RbGd2F7 (space group P-421m)
functional: GGA-PBE
average volume per atom: 17 Å3/atom

Cs3P11 (space group R32, No. 155)
functional: r2SCAN+rVV10
average volume per atom: 35 Å3/atom

SrLaCoO4 (space group P4/nmm)
functional: r2SCAN+U
average volume per atom: 14 Å3/atom

Ba2P2Th (space group R-3m, No. 166)
functional: r2SCAN+rVV10
exfoliation energy: 43.2 meV/Å^2